Computed values

Within DFT-PBEsol, Ti3Si in I4/mmm, #139 (keeping the Ti3Ge lattice) is found to have a density of states within about 0.2 eV of the Fermi level of 0.952 states/eV per atom, a mean Fermi velocity of 2.526 10⁵ m/s, a Drude plasma energy (mean over directions) of 3.579 eV, a Drude plasma energy (in the basal plane) of 3.800 eV, a Drude plasma energy (along c) of 3.088 eV and a resistivity times mean free path, ρλ (mean over directions) of 12.63 10⁻¹⁶ Ω m². Within SOGGA, NiCu2Sn2 in P-6m2, #187 (keeping the PdCu2Sn2 lattice) is found to have a density of states within about 0.2 eV of the Fermi level of 0.319 states/eV per atom. NbCu2 in P6/mmm, #191 (at 12 GPa) was studied in WC, where its density of states within about 0.2 eV of the Fermi level equals 0.302 states/eV per atom and its mean Fermi velocity equals 5.377 10⁵ m/s. Y3AuZn2 in P4/mmm, #123 was studied in DFT-PBEsol, where its density of states within about 0.2 eV of the Fermi level equals 0.816 states/eV per atom, its shear modulus (Hill average) equals 36.08 GPa, its Young's modulus (Hill average) equals 93.12 GPa, its elastic constant C11 equals 109.7 GPa, its elastic constant C12 equals 59.03 GPa and its elastic constant C13 equals 55.53 GPa. Au3Ni in P63/mmc, #194 was studied in DFT-HSE06, where its density of states within about 0.2 eV of the Fermi level equals 0.331 states/eV per atom. Within BEEF-vdW, Cu2GeSTe2 in Imm2, #44 (uniaxial strain ∥ [001]: +3%) is found to have a density of states within about 0.2 eV of the Fermi level of 0.310 states/eV per atom, an energy relative to the unstrained cell of 2.077 meV/atom and a uniaxial stress, positive in tension of 0.933 GPa. VHf2S3Se3 in P3m1, #156 was studied in optB88-vdW, where its density of states within about 0.2 eV of the Fermi level equals 0.237 states/eV per atom, its spin polarisation near the Fermi level equals 79.86 % and its largest spin moment on one atom equals 1.236 μB. PdSbAs in Pmn21 (+1.6% biaxial strain in the (001) plane, other dimensions held) was studied in DFT (LDA), where its density of states within about 0.2 eV of the Fermi level equals 0.404 states/eV per atom, its energy relative to the unstrained cell equals 8.083 meV/atom and its mean in-plane stress, positive in tension equals 3.857 GPa.